Simulation summary

| crystal | symmetry | method | result |
|---|---|---|---|
| CaZrIr2Al | I-4m2 | r²SCAN | ε_2 at 3 eV excluding the intraband (Drude) term 12; ε_2 at 5 eV excluding the intraband (Drude) term 8.9 |
| Ca2Zn2Ge | C2/m | r²SCAN | ε_2 at 0.5 eV excluding the intraband (Drude) term 43; ε_2 at 0.75 eV excluding the intraband (Drude) term 27; ε_2 at 1 eV excluding the intraband (Drude) term 20; ε_2 at 1.25 eV excluding the intraband (Drude) term 15; ε_2 at 1.5 eV excluding the intraband (Drude) term 18; ε_2 at 2 eV excluding the intraband (Drude) term 16 |
| LaCo3Si2 | P6/mmm | r²SCAN | ε_2 at 0.5 eV excluding the intraband (Drude) term 36; ε_2 at 0.75 eV excluding the intraband (Drude) term 50; ε_2 at 1 eV excluding the intraband (Drude) term 34; ε_2 at 1.25 eV excluding the intraband (Drude) term 23; ε_2 at 1.5 eV excluding the intraband (Drude) term 19; ε_2 at 2 eV excluding the intraband (Drude) term 13 |
| Sr2PtGa10 | I4/mmm | r²SCAN | ε_2 at 0.5 eV excluding the intraband (Drude) term 55; ε_2 at 0.75 eV excluding the intraband (Drude) term 51; ε_2 at 1 eV excluding the intraband (Drude) term 33; ε_2 at 1.25 eV excluding the intraband (Drude) term 26; ε_2 at 1.5 eV excluding the intraband (Drude) term 18; ε_2 at 2 eV excluding the intraband (Drude) term 20 |
| La6RhSe5 | C2/m | r2SCAN+rVV10 | ε_2 at 0.5 eV excluding the intraband (Drude) term 47; ε_2 at 0.75 eV excluding the intraband (Drude) term 38; ε_2 at 1 eV excluding the intraband (Drude) term 26; ε_2 at 1.25 eV excluding the intraband (Drude) term 14; ε_2 at 1.5 eV excluding the intraband (Drude) term 6.1; ε_2 at 2 eV excluding the intraband (Drude) term 4.3 |
| Cu2SeF | C2/m | r²SCAN | ε_2 at 0.5 eV excluding the intraband (Drude) term 23; ε_2 at 0.75 eV excluding the intraband (Drude) term 23; ε_2 at 1 eV excluding the intraband (Drude) term 15; ε_2 at 1.25 eV excluding the intraband (Drude) term 8.3; ε_2 at 1.5 eV excluding the intraband (Drude) term 6.8; ε_2 at 2 eV excluding the intraband (Drude) term 3.4 |
| LiBa2AlSi2 | Ibam | r²SCAN | ε_2 at 3 eV excluding the intraband (Drude) term 14; ε_2 at 5 eV excluding the intraband (Drude) term 5.9 |
| CaY4Sb5 | Immm | r2SCAN+rVV10 | ε_2 at 0.5 eV excluding the intraband (Drude) term 20; ε_2 at 0.75 eV excluding the intraband (Drude) term 14; ε_2 at 1 eV excluding the intraband (Drude) term 13; ε_2 at 1.25 eV excluding the intraband (Drude) term 14; ε_2 at 1.5 eV excluding the intraband (Drude) term 11; ε_2 at 2 eV excluding the intraband (Drude) term 7.8 |
| LaRhCuP2 | I-4m2 | r²SCAN | ε_2 at 0.5 eV excluding the intraband (Drude) term 5.6; ε_2 at 0.75 eV excluding the intraband (Drude) term 27; ε_2 at 1 eV excluding the intraband (Drude) term 38; ε_2 at 1.25 eV excluding the intraband (Drude) term 25; ε_2 at 1.5 eV excluding the intraband (Drude) term 26; ε_2 at 2 eV excluding the intraband (Drude) term 16 |
| Cu4Au4Ga | I4/mmm | r²SCAN | ε_2 at 0.5 eV excluding the intraband (Drude) term 107; ε_2 at 0.75 eV excluding the intraband (Drude) term 48; ε_2 at 1 eV excluding the intraband (Drude) term 19; ε_2 at 1.25 eV excluding the intraband (Drude) term 12; ε_2 at 1.5 eV excluding the intraband (Drude) term 6.1; ε_2 at 2 eV excluding the intraband (Drude) term 5.8 |
| antifluorite dirhodium phosphide | - | r²SCAN | ε_2 at 3 eV excluding the intraband (Drude) term 6.8; ε_2 at 5 eV excluding the intraband (Drude) term 13 |
| Ba21Al40 | P31m | r²SCAN | ε_2 at 3 eV excluding the intraband (Drude) term 15; ε_2 at 5 eV excluding the intraband (Drude) term 4.1 |
| BaSrZn2Bi4 | I4mm | r2SCAN+rVV10 | ε_2 at 3 eV excluding the intraband (Drude) term 16; ε_2 at 5 eV excluding the intraband (Drude) term 8.6 |
| YPt2Al3 | C2/m | r²SCAN | ε_2 at 3 eV excluding the intraband (Drude) term 8.1; ε_2 at 5 eV excluding the intraband (Drude) term 7.6 |
| Y2W2Si2C | C2/m | r²SCAN | ε_2 at 0.5 eV excluding the intraband (Drude) term 46; ε_2 at 0.75 eV excluding the intraband (Drude) term 32; ε_2 at 1 eV excluding the intraband (Drude) term 25; ε_2 at 1.25 eV excluding the intraband (Drude) term 24; ε_2 at 1.5 eV excluding the intraband (Drude) term 22; ε_2 at 2 eV excluding the intraband (Drude) term 17 |
| VCo2Ni | P4/mmm | r²SCAN | ε_2 at 3 eV excluding the intraband (Drude) term 27; ε_2 at 5 eV excluding the intraband (Drude) term 6.4 |